Calculated properties

According to r²SCAN+rVV10, Rb2CeAcSe4 [P2/m] has an electrons per atom (filled shells, Ac 5f) of 0.4, a band centre from the valence band top (filled shells, Ac 5f) of -2.23 eV, an electrons per atom (filled shells, Se 4p) of 4.8 and a band centre from the valence band top (filled shells, Se 4p) of -2.42 eV.

According to r²SCAN+U, CeCrZrO6 [P42nm] has an electrons per atom (filled shells, Ce 5d) of 1.4, a band centre from the valence band top (filled shells, Ce 5d) of -3.34 eV, an electrons per atom (filled shells, Ce 4f) of 0.9, a band centre from the valence band top (filled shells, Ce 4f) of -1.59 eV, an electrons per atom (filled shells, Cr 3d) of 3.9 and a band centre from the valence band top (filled shells, Cr 3d) of -2.88 eV.

At the r2SCAN level, Ce3Hf2P6Sc [C2/m] shows an electrons per atom (filled shells, P 3p) of 3.8 and a band centre from the Fermi level (filled shells, P 3p) of -3.14 eV.

At the r²SCAN+rVV10 level, CuS6Tl2 [C2/c] shows an electrons per atom (filled shells, Tl 6s) of 1.9, a band centre from the Fermi level (filled shells, Tl 6s) of -4.75 eV, an electrons per atom (filled shells, Tl 6p) of 0.9, an electrons per atom (filled shells, Cu 3d) of 9.6, a band centre from the Fermi level (filled shells, Cu 3d) of -2.76 eV and an electrons per atom (filled shells, S 3p) of 4.3.

At the r2SCAN level, Ba3Ga2Sn2 [Immm] shows an electrons per atom (filled shells, Ba 5p) of 6.0, a band centre from the Fermi level (filled shells, Ba 5p) of -14.12 eV, an electrons per atom (filled shells, Ga 4s) of 1.2, a band centre from the Fermi level (filled shells, Ga 4s) of -6.50 eV, an electrons per atom (filled shells, Ga 4p) of 2.6 and a band centre from the Fermi level (filled shells, Ga 4p) of -2.50 eV.

According to r2SCAN, Ga4La2RhSn2 [I4/mmm] has an electrons per atom (filled shells, La 5d) of 2.4, a band centre from the Fermi level (filled shells, La 5d) of -2.78 eV, an electrons per atom (filled shells, La 4f) of 0.2, a band centre from the Fermi level (filled shells, La 4f) of -1.47 eV, an electrons per atom (filled shells, Rh 4d) of 8.4 and a band centre from the Fermi level (filled shells, Rh 4d) of -2.78 eV.

According to r2SCAN, Al3Ge2RuSc3 [P-62m] has an electrons per atom (filled shells, Sc 3d) of 1.8, a band centre from the Fermi level (filled shells, Sc 3d) of -2.15 eV, an electrons per atom (filled shells, Ru 4d) of 7.6, a band centre from the Fermi level (filled shells, Ru 4d) of -2.22 eV, an electrons per atom (filled shells, Al 3p) of 2.2 and a band centre from the Fermi level (filled shells, Al 3p) of -3.56 eV.

According to r²SCAN+U, Ba3CaFe2O9 [P63/mmc] has an electrons per atom (filled shells, Ba 5p) of 5.9, a band centre from the valence band top (filled shells, Ba 5p) of -10.69 eV, an electrons per atom (filled shells, Fe 3d) of 5.6, a band centre from the valence band top (filled shells, Fe 3d) of -5.22 eV, an electrons per atom (filled shells, O 2p) of 5.1 and a band centre from the valence band top (filled shells, O 2p) of -2.02 eV.

According to r2SCAN, N2SbTi4Zn [P-6m2] has an electrons per atom (filled shells, Sb 5p) of 3.4, a band centre from the Fermi level (filled shells, Sb 5p) of -4.38 eV, an electrons per atom (filled shells, N 2p) of 4.1 and a band centre from the Fermi level (filled shells, N 2p) of -5.59 eV.

At the r²SCAN+rVV10 level, AlCsPbSe3 [Cmcm] shows an electrons per atom (filled shells, Se 4p) of 4.7 and a band centre from the valence band top (filled shells, Se 4p) of -2.36 eV.

According to r²SCAN+rVV10, AuGe2Te2 [C2/c] has an electrons per atom (filled shells, Au 5d) of 9.5, a band centre from the Fermi level (filled shells, Au 5d) of -5.24 eV, an electrons per atom (filled shells, Ge 4s) of 1.7, a band centre from the Fermi level (filled shells, Ge 4s) of -8.26 eV, an electrons per atom (filled shells, Ge 4p) of 2.5 and a band centre from the Fermi level (filled shells, Ge 4p) of -4.00 eV.

At the r2SCAN level, Y3Zn4Ga4 [Immm] shows an electrons per atom (filled shells, Y 4d) of 2.2, a band centre from the Fermi level (filled shells, Y 4d) of -2.09 eV, an electrons per atom (filled shells, Zn 3d) of 9.9, a band centre from the Fermi level (filled shells, Zn 3d) of -7.53 eV, an electrons per atom (filled shells, Ga 4s) of 1.3 and a band centre from the Fermi level (filled shells, Ga 4s) of -6.82 eV.

At the r2SCAN level, B2CaS4 [Cc] shows an electrons per atom (filled shells, B 2p) of 2.3, an electrons per atom (filled shells, S 3p) of 4.5 and a band centre from the valence band top (filled shells, S 3p) of -2.61 eV.

At the r2SCAN level, Ge2NdPt [Immm] shows an electrons per atom (filled shells, Nd 5d) of 2.2, a band centre from the Fermi level (filled shells, Nd 5d) of -2.90 eV, an electrons per atom (filled shells, Pt 5d) of 8.9, a band centre from the Fermi level (filled shells, Pt 5d) of -4.16 eV, an electrons per atom (filled shells, Ge 4s) of 1.4 and a band centre from the Fermi level (filled shells, Ge 4s) of -9.00 eV.

According to r2SCAN, C3La2Rh5 [P4/mbm] has an electrons per atom (filled shells, La 5d) of 1.8, a band centre from the Fermi level (filled shells, La 5d) of -2.75 eV, an electrons per atom (filled shells, La 4f) of 0.2, a band centre from the Fermi level (filled shells, La 4f) of -1.88 eV, an electrons per atom (filled shells, Rh 4d) of 8.1 and a band centre from the Fermi level (filled shells, Rh 4d) of -2.48 eV.

At the r²SCAN+rVV10 level, IrSe4Ti [C2/m] shows an electrons per atom (filled shells, Ti 3d) of 2.7, a band centre from the Fermi level (filled shells, Ti 3d) of -2.88 eV, an electrons per atom (filled shells, Ir 5d) of 7.6, a band centre from the Fermi level (filled shells, Ir 5d) of -3.12 eV, an electrons per atom (filled shells, Se 4p) of 4.3 and a band centre from the Fermi level (filled shells, Se 4p) of -3.30 eV.